DFT results

When a Ga atom (bonded to 5 O; 3.83 Å from the defect) at interstitial H (charge +1; as a hydroxyl; nearest metals In at 2.3 Å, Ga at 2.4 Å, In at 2.5 Å, Ga at 2.6 Å and Ga at 2.9 Å) in amorphous InGaZnO₄ is calculated with LAK on r2SCAN geometries (remark: such values missed their lab check; a learned potential made the glass), the C_Q(⁷¹Ga) is 10.5 MHz.